Calculated properties

DFT-PBEsol gives Al3B3Sb4As2 in P3m1 ((0001) biaxial strain, ε = -1.6%) a mean density of states in a window of roughly ±0.4 eV centred on EF of 0.170 states/eV per atom, an energy difference ΔE with respect to the unstrained lattice of 3.031 meV atom⁻¹ and a mean in-plane stress (negative in compression) of -1.523 GPa. HSEsol gives scheelite-type ZrGeO4 ((001) biaxial strain, ε = -1%) a theoretical band gap Eg of 5.8 eV. DFT-PBEsol gives MoCo5Pt6 in Immm a mean density of states in a window of roughly ±0.4 eV centred on EF of 1.148 states/eV per atom, a spin polarisation of the electronic states near the Fermi level of -52.92 % and a max. atomic spin moment ms of 1.851 μ_B. DFT-r2SCAN predicts that Mn2Sn in P-62m (lattice fixed to that of Mn2Ge) has a magnetization M of 2.0 μB per atom. As measured, unstrained Mn2Sn (P63/mmc) has a saturation moment per atom of 0.9 μB. DFT-r2SCAN gives Au3Mg in I4/mmm (+1% uniaxial deformation along [001]) a length of lattice vector a of 4.077 Å, a lattice constant c of 8.338 Å, a density of 14.74 g/cm^3, an average nearest-neighbor distance of 2.883 Å, a d_min(Mg–first shell) of 2.883 Å and a longest center-to-vertex distance in the Mg coordination polyhedron of 2.916 Å. HSE06+D3(BJ) predicts that InAlTeO2 in Cm has a mean density of states in a window of roughly ±0.2 eV centred on EF of 0.091 states/eV per atom. HSE12s predicts that AuAg2Sn4 in C2/m (+3% biaxial strain in the (001) plane) has a mean density of states in a window of roughly ±0.2 eV centred on EF of 0.344 states/eV per atom. SevenNet-0 (machine-learned potential) gives BaZn2O3 in Immm (remark: without LO-TO splitting) a maximum zone-center phonon frequency (no LO-TO splitting) of 505 1/cm. PET-OMAD-S (machine-learned potential) predicts that Sc5SiTe4 in I4/m ((001) biaxial strain, ε = +1.5%) has an energy difference ΔE with respect to the unstrained lattice of 5.525 meV atom⁻¹ and a mean in-plane stress (negative in compression) of 2.391 GPa. DFT-PBEsol predicts that CrTi3C2N2 in P3m1 has a lowest ω_opt(Γ) (< 0 if imaginary) of 109.2 1/cm. DFT-r2SCAN gives LuPb in I41/amd a mean density of states in a window of roughly ±0.2 eV centred on EF of 0.315 states/eV per atom and an average Fermi velocity of 6.084 10⁵ m/s. DFT-r2SCAN predicts that W4AuGeC2 in P-6m2 has a mean density of states in a window of roughly ±0.2 eV centred on EF of 0.502 states/eV per atom, a polycrystalline shear modulus in the Voigt-Reuss-Hill approximation of 85.81 GPa, a Young's modulus (Voigt–Reuss–Hill average) of 231.3 GPa, a single-crystal elastic constant C11 of 352.9 GPa, a single-crystal elastic constant C12 of 164.3 GPa and a single-crystal elastic constant C13 of 222.2 GPa. DFT-r2SCAN predicts that MgCd3Zn2Se6 in Cm ((001) biaxial strain, ε = -0.5%) has a longest center-to-vertex distance in the Mg coordination polyhedron of 2.626 Å and an out-of-plane strain ε⊥ for the (001) orientation of 0.569 %. MACE-MPA-0+D3(BJ) (machine-learned potential) gives TlGaSSe in P63mc a lowest ω_opt(Γ) (< 0 if imaginary) of 13.59 1/cm. DFT-r2SCAN predicts that Ni2Ag2In5Bi in P3m1 ((0001) biaxial strain, ε = +3%) has a length of lattice vector a of 4.672 Å, a lattice constant c of 11.43 Å, a density of 8.579 g/cm^3, an average nearest-neighbor distance of 2.740 Å, a d_min(In–first shell) of 2.650 Å and a longest center-to-vertex distance in the In coordination polyhedron of 3.523 Å. DFT-HSE06 predicts that Eu2AgAuAs2 in P-6m2 (+3% uniaxial deformation along [1-100]) has a magnetization M of 2.3 μB per atom. DFT-HSE06 gives MgHfTe2 in P63/mmc a mean density of states in a window of roughly ±0.2 eV centred on EF of 0.040 states/eV per atom. MACE-MPA-0 (machine-learned potential) predicts that MgLi2SiS4 in I-42m has an E_f of -1.2 eV/atom. PBEsol+DMFT predicts that LaRhSiP in P4/nmm has a largest long-lived d-shell local moment in the paramagnetic state of 0.014 μ_B, a maximum instantaneous local moment of a d shell of 1.171 μ_B and a mass enhancement factor of 1.031. DFT-HSE06 predicts that AgHSe in Cc has a theoretical band gap Eg of 1.6 eV. DFT-r2SCAN predicts that Nb3Mn5Co3Zn in P3m1 (+1.5% uniaxial deformation along [0001], cell otherwise fixed) (remark: doubtful) has a magnetization M of 0.2 μB per atom. MACE-MPA-0 (machine-learned potential) gives Ni5SnAs2 in Immm a lowest ω_opt(Γ) (< 0 if imaginary) of 64.61 1/cm. DFT (LDA) predicts that ZnIrBr6 in P3 (remark: doubtful: it includes the strain energy of another functional's geometry) has an E_f of -0.7 eV/atom. DFT-r2SCAN predicts that NiO in Pm-3m (remark: not the ground state) has a magnetization M of 1.0 μB per atom. B1WC predicts that Mg2Hg2S3Se in Cmm2 (lattice fixed to that of Mg2Cd2S3Se) has a theoretical min. direct gap of 1.873 eV. PET-OMat-S (machine-learned potential) predicts that Pd3Co4Ru in Cm has a bulk elastic modulus of 135 GPa. PET-OMat-S (machine-learned potential) gives Nb8Os in I4/mmm (remark: without LO-TO splitting) a maximum zone-center phonon frequency (no LO-TO splitting) of 222 1/cm. DFT-PBEsol predicts that GaAsO4 in P21/c has a theoretical min. direct gap of 0.998 eV. PET-OMat-S (machine-learned potential) predicts that TiNb15 in Pm-3m has an average volume per atom of 18 Å^3/atom. DFT-HSE06 predicts that CoAu3Al4 in P-3m1 has an average volume per atom of 17 Å^3/atom. DFT-PBEsol gives Mg2Hg2ZnTe5 in R3m an E_f of -0.4 eV/atom. TASK gives C18H10Cl2 in P-1 (at 6 GPa) a hole effective mass mh* harmonically averaged over directions of 1.808 m₀.